{"compound": "NaSrHfNbO6", "space_group": "F-43m, no. 216", "system": "(110) facet", "method": "r2SCAN meta-GGA", "surface energy [J/m^2]": 1.3}
{"compound": "perovskite YRuO3", "system": "(210) facet", "method": "r2SCAN meta-GGA", "surface energy [J/m^2]": 1.6}
{"compound": "Sc2ZnN", "space_group": "P63/mmc", "system": "(20-21) surface", "method": "r2SCAN meta-GGA", "surface energy [J/m^2]": 1.2}
{"compound": "intermetallic La2Al7", "space_group": "P-3m1, no. 164", "system": "(10-11) facet", "method": "r2SCAN meta-GGA", "surface energy [J/m^2]": 1.0}
{"compound": "PbSnO3", "space_group": "I4/m", "system": "(120) surface", "method": "r2SCAN meta-GGA", "surface energy [J/m^2]": 0.4}
{"compound": "samarium niobium nitride SmNb2N4", "space_group": "Pnma, no. 62", "system": "(100) facet", "method": "r2SCAN meta-GGA", "surface energy [J/m^2]": 1.5}
{"compound": "InGeTe", "space_group": "R-3m, no. 166", "system": "(0001) facet", "method": "r2SCAN meta-GGA", "surface energy [J/m^2]": 0.0}
{"compound": "La3CuGeSe7", "space_group": "P63, no. 173", "system": "(10-12) facet", "method": "r²SCAN+rVV10", "remark": "may be polar", "surface energy [J/m^2]": 0.8}